## Y4Ga2N in I4/mmm
DFT (r2SCAN) results
bulk modulus: 78 GPa

## Ti3Al2Sn in Cmmm
DFT (r2SCAN) results
bulk modulus: 114 GPa